Calculated properties

With HSE06, we obtain for a Zn substitutional on In in InGa3N2Sb2 [C2] (sublattice concentration 1/4) a substitution energy E_sub of 0.32 eV.
With SOGGA, we obtain for Pb substituting for Al (site 2 of 2) in InAl2B2As5 [Cm] (1 in 6) a substitution energy E_sub of 2.22 eV.